DFT results

SrMg₆Au₄ (space group No. 187), neutral O interstitial, supercell of 33 atoms / MGGAC / average DOS within approximately ±0.4 eV of the Fermi level: 0.381 states/eV per atom
Ti₂Ag₃ (space group No. 129) / HSE06 / average DOS within approximately ±0.2 eV of the Fermi level: 0.360 states/eV per atom / spin polarisation of the electronic states near the Fermi level: 9.59 % / maximum spin magnetic moment on a single atom: 0.806 Bohr magnetons
TaCo2P2 (space group P-3m1), Te substituting for P, 1 in 12 / PET-OMAD-S (machine-learned potential) / substitution energy E_sub: 3.13 eV
Au7Al5 (space group C2/m) / PBEsol / average DOS within approximately ±0.4 eV of the Fermi level: 0.261 states/eV per atom
Y₂FeAl₄Ga₂ (space group No. 139) / HSE06 / magnetic moment per atom: 0.26 μ_B/atom
Sc₂CoGa (space group No. 225), neutral Sc-on-Ga antisite defect, pure-element reservoirs, 32-atom supercell / MACE-MPA-0 (machine-learned potential) (remark: not the ground state) / ΔEf: 2.39 eV
Cs2ReFBr5 (space group I4mm) / mBEEF (remark: not the ground state) / maximum spin magnetic moment on a single atom: 2.485 Bohr magnetons
Zr₂N₂O (space group No. 139) / LDA (remark: doubtful) / harmonic mean of the directional hole effective masses: 0.732 mₑ
ordered SnPtS₂.₅Se₁.₅ (space group No. 156), neutral S-on-Pt antisite defect (next to 6 S), supercell of 36 atoms / HSE06+D3 / calculated maximum gap around the Fermi energy: 0.912 eV / calculated E_LUMO − E_HOMO: 0.912 eV
ZrCu5 (space group P6/mmm), neutral Cu vacancy (8-fold site), 36-atom cell, Cu-rich / r2SCAN / ΔEf: 0.82 eV
ScGe₂BiTe₅ (space group No. 160), Al dopant on a Ge site (site 1 of 2), 25% Al doping / LDA / average DOS within approximately ±0.4 eV of the Fermi level: 0.295 states/eV per atom
Pd₃V₂S₈, P dopant on a S site (3-fold site) in a sheet, 3.12% P doping / PBEsol / maximum spin magnetic moment on a single atom: 0.252 Bohr magnetons